Simulation summary

a test of r²SCAN+U's magnetic order (no splitting calculated) gives Gd2NiO4 in #139 (remark: not an altermagnet) a HSE06-calculated average altermagnetic (AM) splitting of opposite-spin bands of 0.000 eV.
a test of r²SCAN+U's magnetic order (no splitting calculated) gives NiO4Os in #109 (remark: not an altermagnet) a HSE06-calculated average altermagnetic (AM) splitting of opposite-spin bands of 0.000 eV.